| Formula | Case | Method | Remark | Result |
|---|---|---|---|---|
| SiO2 on Si(110) (model 2) | Si dangling bond (backed by three Si, a centre of the Pb family) near the interface, 1.2 Å into the Si from interface 1 | HSE06 | one site in one model; this method failed its lab check | E_t − E_v (+1/0), Si 0.09 eV; separation of the Si conduction-band bottom from the +1/0 charge-state transition level, E_CBM − ε 1.04 eV; thermodynamic transition level ε(+1/0) relative to the valence band maximum of amorphous SiO2 3.71 eV; E_C − E_t (+1/0, a-SiO2) 3.76 eV; E_t − E_v (0/-1), Si 1.00 eV; separation of the Si conduction-band bottom from the 0/-1 charge-state transition level, E_CBM − ε 0.13 eV |
| fragmentation of an isolated SiCl(NCO) molecule into SiCl⁻ and NCO upon electron attachment | - | PBE0-D3(BJ)//ωB97X-D3(BJ) | not checked against measurements | thermochemical threshold E_th(0 K) 3.37 eV |